Calculated properties

At the HSE06 on r2SCAN+rVV10 geometries level, polar orthorhombic (Pca21) Hf0.5Zr0.5O2 with Ba on 6.25% of the cation sites and compensating vacancies on 3.12% of the O sites (0% biaxial strain relative to the polar phase's (111) plane, lowest-energy orientation for this phase, one Hf15Zr15Ba2O62 SQS cell) (remark: not checked against measurements) shows a ΔE_HOMO relative to the polar Pca2_1 film, aligned at the anions of 0.00 eV and a CBO with respect to the polar Pca21 film, aligned at the anions of 0.00 eV.
According to HSE06 on r2SCAN+rVV10 geometries, monoclinic (P21/c) Hf0.5Zr0.5O2 with Lu on 6.25% of the cation sites and compensating vacancies on 1.56% of the O sites (clamped to the polar phase's (111) plane at 0% biaxial strain, in its own lowest orientation, one quasi-random Hf15Zr15Lu2O63 cell) (remark: not checked against measurements; the monoclinic phase is strongly distorted) has a ΔE_HOMO relative to the polar Pca2_1 film, aligned at the anions of -0.13 eV and a CBO with respect to the polar Pca21 film, aligned at the anions of 0.22 eV.